hexagonal Mg3CdB8 (P6/mmm) by MACE-MPA-0 (machine-learned potential) → formation energy from the elements 0.03 eV atom⁻¹
CoCuAl2 (P4/mmm) by SCAN (remark: doubtful: it includes the strain energy of another functional's geometry) → formation energy from the elements -0.46 eV atom⁻¹